Simulation summary

Pd5Cd2In [I4/mmm] by DFT (r2SCAN) -> minimum over directions of the phonon-limited resistivity ρ at room temperature (r2SCAN, with SOC correction if any) 5.13 μΩ cm
GdCu6O8I [Fm-3m] by r2SCAN+U -> theoretical band-gap energy 0.00 eV
tetrataenite (FeNi), (201)-oriented surface by DFT (r2SCAN) -> specific surface energy 2.56 J/m^2
LiPtGe [P63/mmc] by r2SCAN+rVV10 -> net magnetic moment μ 0.00 μB/atom